With PBEsol on HSE06 geometries, we obtain for Cd on Ga's site next to Sn on Ga's site in wurtzite GaN (P63mc) (charge +1, spin 1/2, about Cs symmetry, nucleus: Ga with 4 N at 1.92 to 1.98 Å, 5.2 Å from the atom with the most spin, mean of 2 alike) (remark: the isotropic part lacks core polarization) an isotropic hf interaction constant a of ⁶⁹Ga of -12.7 MHz and a dipolar hyperfine coupling T(⁶⁹Ga) (A∥ = A_iso + 2T) of 2.74 MHz.
With hybrid DFT (HSE06), we obtain for the (In_Ga + Ca_Ga) complex in β-gallium oxide (C2/m, #12) (charge 0, spin 1/2, on the Ga site with 6 O at a mean 2.00 Å and the Ga site with 6 O at a mean 2.00 Å, about C1 symmetry, nucleus: Ga with 4 O at 1.81 to 1.90 Å, 1.9 Å from the atom with the most spin) (remark: the isotropic part lacks core polarization) an isotropic hf interaction constant a of ⁶⁹Ga of -74.7 MHz and a dipolar hyperfine coupling T(⁶⁹Ga) (A∥ = A_iso + 2T) of 1.97 MHz.